WMo₂N₃ (tungsten molybdenum nitride) (space group C2/m, #12), C2/m order with 33% unlike pairs by GGA-PBEsol → density of states within about 0.4 eV of the Fermi energy 0.466 states/eV per atom
BaMgB₈ (barium magnesium boride) (space group Pmn2₁, #31), on the lattice of CaMgB8 by GGA-PBE → density of states within about 0.4 eV of the Fermi energy 0.063 states/eV per atom
MnCo intermetallic (space group P4/mmm, #123) by GGA-PBEsol → density of states within about 0.4 eV of the Fermi energy 1.227 states/eV per atom, maximum atom-resolved spin moment 1.473 μ_B
NbW3S7Se (space group P3m1), +0.8% uniaxial strain along [11-20] by rev-vdW-DF2 → density of states within about 0.4 eV of the Fermi energy 0.209 states/eV per atom, E(ε) − E(0) 0.691 meV per atom, tension-positive uniaxial stress 1.594 GPa